Simulation summary

DFT (PBE) gives SnGeSi6 in R3m (at 2 GPa) a frequency of the lowest Γ-point optical mode (negative values denote imaginary frequencies) of 82.07 cm⁻¹. HSE06@PBE gives a sheet of Sb2Te2Se (+4% biaxial strain in its plane) a calculated band gap of 0.98 eV. DFT (PBEsol) predicts that AuNiSe2 in Amm2, no. 38 (at a pressure of 6 GPa) has a calculated band gap of 0.00 eV. DFT (PBE) predicts that Pb2ZrHfO6 in Pmm2, no. 25 (remark: doubtful: it includes the strain energy of another functional's geometry) has a heat of formation of -2.49 eV/atom.